formula; space group; case; functional; density of states within about 0.2 eV of the Fermi level [states/eV per atom]
hexagonal TaVB4(11-20) surface; No. 191; 9.1 Å thick film; r2SCAN+D3(BJ)-ATM+SOC; 0.353
Sc5Co4Sn; P4/mmm; (110) surface, 6.5 Å film; HSE12s; 0.490